Simulation summary

compound; case; theory; remark; result
heavily indium-doped ZnO (P63mc, 2.78% of the zinc replaced, 1.2×10²¹ dopant atoms/cm³); neutral dopants on a regular lattice, r2SCAN cell of the dopant-free crystal, SOC off; LAK on r²SCAN geometries; the same calculation in HSE06 missed its lab check; "optical effective mass along c (undoped host with as many electrons in rigid bands) 0.458 m_e; optical effective mass perpendicular to c (undoped host with as many electrons in rigid bands) 0.475 m_e"
InGaZnO4 (R3m) with Zr on 6.25% of the Ga sites (7.7×10²⁰ cm⁻³); crystal with Ga and Zn in separate layers, periodic array of neutral dopants, at the undoped r2SCAN lattice, no spin-orbit coupling; TASK on r²SCAN geometries; the same calculation in HSE06 missed its lab check; "optical effective mass along c (undoped host with as many electrons in rigid bands) 0.414 m_e; optical effective mass perpendicular to c (undoped host with as many electrons in rigid bands) 0.396 m_e"
InGaZnO4 in the R3m structure with 2.78% H occupancy of the O positions (dopant density 1.4×10²¹ cm⁻³); crystal with Ga and Zn in separate layers, periodic array of neutral dopants, site beside 1 Ga and 3 Zn, at the undoped r2SCAN lattice, site symmetry m, no spin-orbit coupling; LAK on r²SCAN geometries; the same calculation in HSE06 missed its lab check; "optical effective mass along c (undoped host with as many electrons in rigid bands) 0.518 m_e; optical effective mass perpendicular to c (undoped host with as many electrons in rigid bands) 0.444 m_e"
Si3Ge in the P-4m2 structure with 2.08% substitution of Si by Te (7.5×10²⁰ cm⁻³); ordered alloy, periodic array of neutral dopants, site beside 2 Si and 2 Ge, at the undoped r2SCAN lattice, site symmetry mm2, no spin-orbit coupling; TASK on r²SCAN geometries; "the same calculation in HSE06 missed its lab check; another form is close in energy, and other methods may prefer it"; "optical effective mass along c (undoped host with as many electrons in rigid bands) 0.487 m_e; optical effective mass perpendicular to c (undoped host with as many electrons in rigid bands) 0.438 m_e"
SnO2 (P42/mnm) at a substitutional Nb doping level of 5.7×10²⁰/cm³ (2.08% of Sn positions); neutral dopants on a regular lattice, r2SCAN cell of the dopant-free crystal, SOC off; DFT (r2SCAN); "the same calculation in HSE06 missed its lab check; dopant states pin the Fermi level, so the carrier count is an estimate"; "optical effective mass along c (undoped host with as many electrons in rigid bands) 0.296 m_e; optical effective mass perpendicular to c (undoped host with as many electrons in rigid bands) 0.359 m_e"
2H-MoSe2 (P63/mmc) with Ta on 4.17% of the Mo sites (6.7×10²⁰ cm⁻³); bulk layered crystal, periodic array of neutral dopants, at the undoped r2SCAN+rVV10 lattice, no spin-orbit coupling; HSE06 on r²SCAN+rVV10 geometries; this method missed its lab check; "optical effective mass along c (undoped host with as many holes in rigid bands) 1.23 m_e; optical effective mass perpendicular to c (undoped host with as many holes in rigid bands) 0.806 m_e"
InGaZnO4 (R3m) with Nb on 6.25% of the Ga sites (7.7×10²⁰ cm⁻³); crystal with Ga and Zn in separate layers, periodic array of neutral dopants, at the undoped r2SCAN lattice, site symmetry m, no spin-orbit coupling; DFT (r2SCAN); "the same calculation in HSE06 missed its lab check; another form is close in energy, and other methods may prefer it"; "optical effective mass along c (undoped host with as many electrons in rigid bands) 0.395 m_e; optical effective mass perpendicular to c (undoped host with as many electrons in rigid bands) 0.389 m_e"
InGaZnO4 (R3m) with W on 11.1% of the Ga sites (1.4×10²¹ cm⁻³); crystal with Ga and Zn in separate layers, periodic array of neutral dopants, at the undoped r2SCAN lattice, site symmetry m, no spin-orbit coupling; TASK on r²SCAN geometries; "the same calculation in HSE06 missed its lab check; another form is close in energy, and other methods may prefer it"; "optical effective mass along c (undoped host with as many electrons in rigid bands) 0.557 m_e; optical effective mass perpendicular to c (undoped host with as many electrons in rigid bands) 0.444 m_e"
InGaZnO4 in the R3m structure with 11.1% Ti occupancy of the Zn positions (dopant density 1.4×10²¹ cm⁻³); crystal with separate Ga and Zn layers, neutral dopants in a periodic supercell, undoped r2SCAN lattice parameters, without SOC; DFT (r2SCAN); "the same calculation in HSE06 missed its lab check; dopant states pin the Fermi level, so the carrier count is an estimate"; "optical effective mass along c (undoped host with as many electrons in rigid bands) 0.649 m_e; optical effective mass perpendicular to c (undoped host with as many electrons in rigid bands) 0.463 m_e"
InGaZnO4:Zr (R3m) at a doping concentration of 7.7×10²⁰ cm⁻³ (6.25% of Zn replaced); crystal with separate Ga and Zn layers, neutral dopants in a periodic supercell, undoped r2SCAN lattice parameters, without SOC; DFT (r2SCAN); the same calculation in HSE06 missed its lab check; "optical effective mass along c (undoped host with as many electrons in rigid bands) 0.606 m_e; optical effective mass perpendicular to c (undoped host with as many electrons in rigid bands) 0.458 m_e"
InGaZnO4 in the R3m structure with 25% Y occupancy of the Zn positions (dopant density 3.1×10²¹ cm⁻³); crystal with separate Ga and Zn layers, neutral dopants in a periodic supercell, undoped r2SCAN lattice parameters, without SOC; DFT (r2SCAN); the same calculation in HSE06 missed its lab check; "optical effective mass along c (undoped host with as many electrons in rigid bands) 1.01 m_e; optical effective mass perpendicular to c (undoped host with as many electrons in rigid bands) 0.561 m_e"
Si3Ge in the P-4m2 structure with 2.08% substitution of Ge by Al (2.5×10²⁰ cm⁻³); neutral dopants arranged periodically in an ordered alloy, fixed undoped r2SCAN cell, without spin-orbit interaction; DFT (r2SCAN); the same calculation in HSE06 missed its lab check; "optical effective mass along c (undoped host with as many holes in rigid bands) 0.314 m_e; optical effective mass perpendicular to c (undoped host with as many holes in rigid bands) 0.319 m_e"